{"compound": "H atom in an interstitial position near the boundary between orthorhombic HfO2(100) and amorphous SiO2", "system": "0.9 Å into the amorphous SiO2 from interface 1, bonded to 1 O at charge +1, bonded to 1 Si at charge -1", "method": "TASK", "remark": "one site in one model; the same calculation in HSE06 missed its lab check", "Et − EV (+1/-1, o-HfO2) [eV]": 3.34}
{"compound": "vacant O site near the interface of orthorhombic-phase HfO2(100) on amorphous Al2O3", "system": "1.3 Å into the amorphous Al2O3 from interface 1, at a site bonded to 3 Al", "method": "TASK", "remark": "one site in one model; a metastable level in HSE06; includes a wider rearrangement of the stack; not converged with the cell's size; a lower structure may be missing; the same calculation in HSE06 missed its lab check", "Et − EV (+2/+1, o-HfO2) [eV]": 4.06}